DFT results

Ti$_4$Mo$_3$(110) slab (C2/m), 8.0-Å-thick slab / EAM (force field) / E$_{surf}$: 1.8 J m⁻²
V4InAlC2 (P-6m2), (11-20) surface, 5.9 Å film / HSEsol (remark: doubtful: it includes the strain energy of another functional's geometry) / E$_{surf}$: 2.8 J m⁻²
Pd$_2$P(110) slab (Cmc2$_1$), 7.9-Å-thick slab / BEEF-vdW (remark: doubtful: it includes the strain energy of another functional's geometry) / E$_{surf}$: 1.1 J m⁻²
ScHfN2 (P4/mmm), (110) surface, 6.7 Å film / HSE06 (remark: doubtful: it includes the strain energy of another functional's geometry) / E$_{surf}$: 1.5 J m⁻²
LiSbS(010) slab (P2$_1$/m), 10.9-Å-thick slab / HISS+SOC (remark: doubtful: it includes the strain energy of another functional's geometry) / E$_{surf}$: 0.5 J m⁻²
Mo6Cr7 (R-3m), (10-11) surface, 8.2 Å film / SevenNet-0 (machine-learned potential) / E$_{surf}$: 2.7 J m⁻²
SrB$_2$C$_2$(100) slab (P4/mbm), 8.1-Å-thick slab / r2SCAN+D3(BJ)-ATM+SOC (remark: doubtful: it includes the strain energy of another functional's geometry) / E$_{surf}$: 2.0 J m⁻²
Rh$_8$Sn(100) slab (I4/mmm), 8.1-Å-thick slab / r2SCAN / E$_{surf}$: 2.4 J m⁻²
TiMo (Pmmn), (010) surface, 6.7 Å film / r2SCAN / E$_{surf}$: 2.5 J m⁻²
TaPdZn$_2$(110) slab (P4/mmm), 4.1-Å-thick slab / r2SCAN+SOC / E$_{surf}$: 1.7 J m⁻²
RhNi$_3$Al$_4$(110) slab (P4/mmm), 4.1-Å-thick slab / HSE06 (remark: doubtful: it includes the strain energy of another functional's geometry) / E$_{surf}$: 1.9 J m⁻²
BaCaIrGa(11-20) slab (R3m), 8.6-Å-thick slab / r2SCAN / E$_{surf}$: 0.6 J m⁻²
Zr$_2$AlC(11-20) slab (R-3m), 4.9-Å-thick slab / HSEsol (remark: doubtful: it includes the strain energy of another functional's geometry) / E$_{surf}$: 2.5 J m⁻²
CaHgO2 (P63/mmc), (11-20) surface, 8.9 Å film / LDA (remark: doubtful: it includes the strain energy of another functional's geometry) / E$_{surf}$: 0.8 J m⁻²
Nb3AsP2 (Fdd2), (010) surface, 14.3 Å film / PBEsol / E$_{surf}$: 2.3 J m⁻²
Pt$_2$Cu(001) slab (Cmcm), 9.7-Å-thick slab / r2SCAN+SOC / E$_{surf}$: 2.1 J m⁻²
TaIr$_8$(110) slab (I4/mmm), 11.6-Å-thick slab / BLYP (remark: doubtful: it includes the strain energy of another functional's geometry) / E$_{surf}$: 2.2 J m⁻²
Ag$_2$CdSiSeTe$_3$(010) slab (Cm), 17.5-Å-thick slab / PET-OMat-S+D3(BJ) (machine-learned potential) / E$_{surf}$: 0.5 J m⁻²
Sc$_3$Pd$_2$(110) slab (P4/mmm), 4.6-Å-thick slab / HSE06 (remark: doubtful: it includes the strain energy of another functional's geometry) / E$_{surf}$: 1.1 J m⁻²
Fe2CoNi4 (I4/mmm), (110) surface, 5.2 Å film / PBEsol / E$_{surf}$: 2.7 J m⁻²
HfZrMo(100) slab (I4mm), 5.0-Å-thick slab / HSEsol (remark: doubtful: it includes the strain energy of another functional's geometry) / E$_{surf}$: 2.1 J m⁻²
rock-salt scandium arsenide(001) slab, 10.8-Å-thick slab / PBEsol / E$_{surf}$: 0.8 J m⁻²
Fe3Co5 (P3m1), (11-20) surface, 4.9 Å film / MEAM (force field) / E$_{surf}$: 2.2 J m⁻²
calcium ruthenium trioxide(11-20) slab (R-3c), 11.0-Å-thick slab / PBEsol / E$_{surf}$: 1.2 J m⁻²
Fe3Co3Ni (I4mm), (110) surface, 8.7 Å film / r2SCAN+rVV10 (remark: doubtful: it includes the strain energy of another functional's geometry) / E$_{surf}$: 2.8 J m⁻²
CdHgS$_2$(100) slab (P-4m2), 6.2-Å-thick slab / HSE06 / E$_{surf}$: 0.3 J m⁻²
Pd$_3$ZnIn$_2$(101) slab (P4/mmm), 12.0-Å-thick slab / WC (remark: doubtful: it includes the strain energy of another functional's geometry) / E$_{surf}$: 1.4 J m⁻²
CaO (P63/mmc), (10-10) surface, 10.3 Å film / rigid-ion Morse (force field) / E$_{surf}$: 0.7 J m⁻²; vs expt.: CaO (Fm-3m): mean surface energy 1.31 J/m² (298 K, surface enthalpy)
MgZn$_3$O$_4$(010) slab (P2$_1$/m), 6.0-Å-thick slab / HSE06 (remark: doubtful: it includes the strain energy of another functional's geometry) / E$_{surf}$: 1.7 J m⁻²
Y$_4$Ag$_2$ZnAl(10-10) slab (R-3m), 7.3-Å-thick slab / HSE06 (remark: doubtful: it includes the strain energy of another functional's geometry) / E$_{surf}$: 1.3 J m⁻²
MnRu$_5$Al$_4$(110) slab (P4/mmm), 6.3-Å-thick slab / PBEsol / E$_{surf}$: 2.6 J m⁻²
CsKNa$_2$Te$_2$(11-20) slab (P-3m1), 10.7-Å-thick slab / PBEsol / E$_{surf}$: 0.3 J m⁻²